Si₇P₈ in C2/m, no. 12; HSE06; calculated Eg (direct): 2.11 eV; ρ_calc: 1.58 g/cm3; energy above the convex hull of competing phases: 3 meV/atom